Computed values

- Ta2VSi2 in P4/mbm: N12 formation enthalpy -0.72 eV/atom
- Hf4Fe4Ir2Rh2AlIn3 in Fmm2: DFT (PBEsol) near-Fermi-level density of states (DOS, window half-width ≈ 0.4 eV) 0.398 states/eV per atom, E_mix (ref. Hf2Fe2IrRhAl2 and Hf2Fe2IrRhIn2, both P-4m2) 1.607 meV per atom
- Zr4GeC2As (11-20) surface in P-6m2, no. 187, 5.0-Å-thick slab: r2SCAN+D3(BJ) near-Fermi-level density of states (DOS, window half-width ≈ 0.2 eV) 0.399 states/eV per atom
- ordered Mg0.75Hg0.25Te in P-43m, no. 215, Ga(Hg) center, 1/4 substitution: DFT (r2SCAN) energy of substitution 0.45 eV
- Ca2PdAl3 in P63/mmc, (10-10) surface, 9.7 Å film: DFT (PBEsol) surface energy per unit area 0.95 J m-2
- scandium zirconium nitride Sc5ZrN6 in C2/m, no. 12, O(N) center (site 2 of 2), 1/18 substitution: DFT (r2SCAN) near-Fermi-level density of states (DOS, window half-width ≈ 0.4 eV) 0.163 states/eV per atom
- Ag-Al compound Ag3Al in P-6m2, no. 187, (11-20) face, 4.3-Å-thick slab: HISS (remark: doubtful) near-Fermi-level density of states (DOS, window half-width ≈ 0.2 eV) 0.455 states/eV per atom
- magnesium nickel fluoride MgNi3F8 in R-3m, no. 166: HSE03 net magnetization 0.50 μ_B/atom
- chalcopyrite ZGP, Ag(Zn) center, 1/10 substitution: DFT (PBEsol) energy of substitution 1.42 eV
- In2Si2O7 in Fd-3m, Pt substituting for In, 1 in 8: r2SCAN+D3(BJ)-ATM total magnetic moment per cell 1 Bohr magnetons, largest on-site spin moment 0.525 Bohr magnetons
- Mo-Ir-Rh compound Mo2IrRh in Pmm2, no. 25, Rh(Mo)× center (site 1 of 2), 32-atom cell, μ_i = μ_i(pure element): PET-OMAD-S (machine-learned potential) formation enthalpy 0.05 eV
- potassium lithium tin telluride K2Li2SnTe4 in Fmm2, no. 42, (110) face, 13.0-Å-thick slab: DFT (r2SCAN) electron affinity 4.05 eV
- scandium aluminum nitride Sc6AlN7 in R-3, no. 148, C(N) center (next to 6 Sc), 1/14 substitution: DFT (r2SCAN) energy of substitution 4.20 eV
- Ba5Sr4Mg in P4/mmm: DFT (r2SCAN) cell volume per atom 58.1 Å³/atom
- V-Mn-Mo compound V4MnMo3 in Im-3m, no. 229: DFT (r2SCAN) D_calc 8.271 g/cc, mean nearest-neighbour distance 2.612 Å, lattice parameter a 6.032 Å, average distance between Mo and its 8 nearest neighbours 2.612 Å, average distance between Mn and its 8 nearest neighbours 2.612 Å
- Ba4Rh2AuZn in P-6m2, neutral Zn-on-Au antisite, 32-atom cell, from the pure elements: DFT (r2SCAN) formation enthalpy 0.13 eV
- Mg-Au-Cu compound Mg4Au5Cu in P4/mmm, no. 123: r2SCAN+SOC near-Fermi-level density of states (DOS, window half-width ≈ 0.4 eV) 0.266 states/eV per atom
- Nb2WSi4Ge2 in C2, no. 5: AM05 (remark: doubtful: it includes the strain energy of another functional's geometry) E_mix (ref. Nb2WSi6 and Nb2WGe6, both C222) 17.99 meV per atom
- barium iridium aluminum oxide BaIrAlO6 in P312, no. 149, (11-20) face, 5.1-Å-thick slab: HSEsol theoretical band gap E_g 2.15 eV
- Rh2Co3Ni in P3m1: SevenNet-0 (machine-learned potential) bulk modulus B 249 GPa
- W-Ir-Co compound WIrCo2 in Ama2, no. 40, Mn(Co) center (next to 6 Co, 2 Ir and 4 W), 1/16 substitution: DFT (PBEsol) (remark: doubtful) total magnetic moment per cell 3.683 Bohr magnetons
- Ti-Ag-Cu compound Ti2AgCu3 in P3m1, no. 156, (11-20) face, 8.1-Å-thick slab: DFT (r2SCAN) near-Fermi-level density of states (DOS, window half-width ≈ 0.2 eV) 0.800 states/eV per atom
- Au-Ag-In compound AuAg2In in P-3m1, no. 164: PET-OMat-S (machine-learned potential) stiffness matrix element C44 26.53 GPa, Poisson's ratio (Voigt–Reuss–Hill average) 0.435, polycrystalline P-wave velocity 2.825 km/s, v_t (polycrystal) 0.961 km/s, Debye temperature derived from elastic moduli 120.8 K
- niobium(IV) selenide in P6_3/mmc, no. 194, Ta(Nb) center (site 1 of 2), 1/12 substitution: HSE06+D3(BJ) near-Fermi-level density of states (DOS, window half-width ≈ 0.4 eV) 0.475 states/eV per atom